Calculated properties

Calculations on Mg4HgO5 (Immm) with LDA (remark: without LO-TO splitting) yield a highest phonon wavenumber at q = 0 (without LO–TO splitting) of 613 cm^-1.
With PBEsol, we obtain for Sn2CSi (P3m1) (+1.2% uniaxial strain along [0001]) a N(E) within ~0.2 eV of E_F of 0.198 states/eV per atom, a mean Fermi velocity ⟨v_F⟩ of 4.149 10⁵ m/s, a strain energy per atom of 1.456 meV atom⁻¹ and a σ (uniaxial, tension positive) of 1.799 GPa.
With MACE-MPA-0 (machine-learned potential), we obtain for Cs2RbTaSe8 (I-42m) (remark: doubtful: it relaxed to a cell whose proportions differ from the given one's by over 8%) a mean atomic volume of 35.9 Å³/atom.
Calculations on ordered PbSi0.5Ge1.5 (Cm) with PBE yield a lowest optical-branch frequency at the BZ center (negative for an imaginary mode) of 37.60 cm^-1.
With LDA, we obtain for L10 PdPt (remark: doubtful) a N(E) within ~0.4 eV of E_F of 1.509 states/eV per atom.
Calculations on Cs2AgSbCl6 double perovskite (Fm-3m) with PBE yield a direction-averaged hole mass m_h (harmonic mean) of 0.433 m0.
With PET-OMAD-S+D3(BJ) (machine-learned potential), we obtain for Ga2AlAs3 (P3m1) a mean atomic volume of 22.1 Å³/atom.
With PBEsol, we obtain for WTeMoO9 (P3m1) (+4.5% shear strain between [0001] and [1-100]) a strain energy per atom of 16.02 meV atom⁻¹ and a shearing stress of 7.999 GPa.